Computed values

Task: estimate the HSE06 on r2SCAN+rVV10 geometries result for ZrO2 (polar orthorhombic, No. 29) doped with Mg and W on 3.12% and 3.12% of the cation sites respectively (zero external stress, single Zr30MgWO64 SQS cell, concerted ferroelectric switching via tetragonal geometry).
Answer: calculated E_g (at the transition state) 4.2 eV

Task: estimate the HSE06 on r2SCAN geometries result for an O atom (bonded to 4 In; 2.59 Å from the defect) at an O vacancy holding two H (charge +2; as one H on metal and a hydroxyl; the missing O was bonded to 3 In and 1 Zn; nearest metals In at 2.1 Å, In at 2.1 Å, In at 2.6 Å, Zn at 2.9 Å and In at 3.2 Å) in In-Zn-O in the amorphous phase (In:Zn at. ratio 2:1) (remark: such values missed their lab check; a learned potential made the glass).
Answer: nuclear quadrupole coupling constant C_Q of ¹⁷O -2.13 MHz

Task: estimate the PBEsol (partly with r2SCAN force constants) + T-matrix and Boltzmann transport result for Cl on N's site in BN [F-43m] (neutral, 1e20 defects/cm³) (remark: the same calculation in r2SCAN missed its lab check; from a small supercell, whose images affect the defect strongly).
Answer: mean phonon relaxation rate due to defect scattering at 3 THz 0.31 ns⁻¹, mean phonon relaxation rate due to defect scattering at 4 THz 1.1 ns⁻¹, mean phonon relaxation rate due to defect scattering at 6 THz 7.6 ns⁻¹, mean phonon relaxation rate due to defect scattering at 8 THz 44 ns⁻¹, mean phonon relaxation rate due to defect scattering at 12 THz 300 ns⁻¹ and mean phonon relaxation rate due to defect scattering at 16 THz 180 ns⁻¹

Task: estimate the rev-vdW-DF2//r2SCAN+rVV10 result for the reaction AsH3(g) → AsH2* + H* (dissociative adsorption; AsH2 goes to the Al atom and H to the As atom) at two bonded surface atoms (bare Al and bare As) on clean (110) face of GaAs (in-plane supercell area 1.35 nm²) (remark: r2SCAN+rVV10 missed its lab check on barriers; a higher saddle may lie on the way).
Answer: activation barrier from the adsorbed state 0.96 eV, apparent barrier referenced to separated reactants 0.32 eV and reverse reaction barrier 0.56 eV

Task: estimate the PBE0-D3(BJ)//ωB97X-D3(BJ) result for the gas-phase dissociative electron attachment e⁻ + Hf(SiCl3)(NMe2)3 → Hf(SiCl3)(NMe2)2⁻ + NMe2 (remark: not checked against measurements; a ground state's spin is unsure).
Answer: thermochemical threshold E_th(0 K) 3.22 eV

Task: estimate the LDA on r2SCAN+rVV10 geometries result for a free-standing (001) slab of monoclinic (P21/c) Hf0.5Zr0.5O2 with 6 cation layers (Hf and Zr in alternate planes, 2×1 cell, bare, doped with 2 Dy for Hf and 1 O vacancy per 53 Å² cell, dopants in the outermost cation layer at the face with the lower vacuum level before doping) (remark: not checked against measurements).
Answer: doping energy per Dy atom, bixbyite Dy2O3 source and m-HfO2 sink -0.431 eV per Dy and dopant-induced change in the vacuum energy difference across the slab (surface with higher E_vac before doping minus the opposite surface) 0.62 eV

Q: What does r2SCAN+rVV10 give for layered hexagonal (held flat) ZnO with Na on 4.17% of the cation sites and compensating vacancies on 2.08% of the O sites (stress-free, one quasi-random Zn46Na2O47 cell)?
A: The crystal volume per cation-sublattice site is 22.58 Å^3 and the lattice parameter ratio c/a is 1.290.

Q: What does ωB97X-D3(BJ) give for the transition state of the gas-phase protolysis ReCl5 + N2H4 → Re(NH2NH)Cl4 + HCl (triplet path)?
A: The forming H–Cl bond length is 1.52 angstrom and the H–Cl Mayer bond order (forming bond) is 0.56.

Task: estimate the r2SCAN molecular dynamics result for the recoil ejection of H from the surface of hydroxylated monoclinic ZrO2(001), with 7.5 bridging OH per nm² (kick along the outward normal to the H atom, which has 1 H-O bond to the surface and is outermost, 1.07 nm² cell at 0 K, one trajectory after a recoil of 6.695 eV).
Answer: potential energy change at 1.56 fs 1.52 eV, potential energy change at 3.48 fs 3.68 eV, potential energy change at 6.55 fs 4.96 eV, potential energy change at 11.37 fs 5.14 eV and potential energy change at 16.3 fs 5.20 eV

Q: What does HSE06 give for an As substitutional on Si next to a B substitutional on C in 4H-silicon carbide [#186] (4H polytype, charge +1, spin 1/2, on the quasi-cubic site of C and the quasi-cubic site of Si, about C1 symmetry, nucleus: C with 4 Si at 1.89 to 1.91 Å, 3.07 Å from the atom with the most spin, mean of 2 alike) (remark: probably depends on the cell's size)?
A: The A_iso(¹³C) is 13.9 MHz, the ¹³C anisotropic hyperfine parameter b (A∥ = a + 2b) is 11.2 MHz, the site spin magnetisation (Voronoi-cell integration) is 0.101 electrons, the s-orbital spin population in the atom's PAW sphere is 0.004 electrons and the p-orbital spin population in the atom's PAW sphere is 0.061 electrons.

Task: estimate the DD-PBE0 on HSE06 geometries result for a substitutional Au impurity next to a substitutional Se impurity in silicon (charge +1, spin 1, about C3v symmetry, nucleus: Si with 3 Si at 2.33 to 2.34 Å and 1 Au at 2.40 Å, 2.4 Å from the atom with the most spin, mean of 3 alike) (remark: the ground state is unsure).
Answer: site spin magnetisation (Voronoi-cell integration) 0.241 electrons

Q: What does HSE06 give for a Ti substitutional on Ta in B-tantalum pentoxide (remark: this method missed its lab check)?
A: The upper limit of the stable charge-state range is 1 e and the lower end of the stable charge-state range is -2 e.